DFT results

| Crystal | Symmetry | Case | Theory | Remark | Result |
|---|---|---|---|---|---|
| Bi1 In1 Sn3 (101) surface | P21/m | - | RPBE | relaxed again to a b axis 7% longer than its try's | RPBE adsorption energy of CO -0.01 eV; RPBE adsorption energy of COOH 0.22 eV; DFT-RPBE adsorption energy of CO relative to that of COOH -0.22 eV |
| As2 In1 Ni7 (103) surface | I4/mmm | - | RPBE | - | RPBE adsorption energy of CO -1.92 eV |
| ordered NbW2.5Mo2.5 | C2/m | - | RPBE | - | RPBE adsorption energy of CO -1.863 eV |
| Al1 Cu5 Pd4 (110) surface | P4/mmm | - | RPBE | - | RPBE adsorption energy of CO -0.99 eV |
| B1 W2 (001) surface | I4/mcm | - | RPBE | - | RPBE adsorption energy of CO -2.143 eV |
| C3 Hf2 Nb2 (10-17) surface | R-3m | slab: large | RPBE | - | RPBE adsorption energy of CO -1.981 eV |
| Cu1 Te4 V2 (10-1) surface | Pm | - | RPBE | - | RPBE adsorption energy of CO -0.888 eV |
| As1 Bi1 Sn1 Zn1 (01-12) surface | R3m | - | RPBE | relaxed again to a volume 10% larger than its try's | RPBE adsorption energy of CO -0.08 eV; RPBE adsorption energy of COOH -0.18 eV; DFT-RPBE adsorption energy of CO relative to that of COOH 0.09 eV |
| B1 Ir6 Y2 (111) surface | Fm-3m | - | RPBE | - | RPBE adsorption energy of CO -2.099 eV |
| Bi4 In4 Sn1 (301) surface | I4/m | - | RPBE | relaxed again to a c axis 6% longer than its try's | RPBE adsorption energy of CO 0.00 eV |
| Mo1 Ru2 (001) surface | Cmcm | - | RPBE | - | RPBE adsorption energy of CO -1.64 eV |
| As2 Ca2 Pd5 (100) surface | P4/mmm | - | RPBE | - | RPBE adsorption energy of CO -1.57 eV |
| Nb1 Ni2 Sc1 Sn2 (11-20) surface | R3m | slab: large | RPBE | - | RPBE adsorption energy of CO -1.98 eV |
| MoIr3 | P63/mmc | (0001) surface | RPBE | - | RPBE adsorption energy of CO -1.61 eV |
| Co3 Ga2 Mn1 V2 (110) surface | Pn-3m | - | RPBE | - | RPBE adsorption energy of CO -1.758 eV |
| LaNi2Si | R-3m | (10-14) surface | RPBE | - | RPBE adsorption energy of CO -1.56 eV |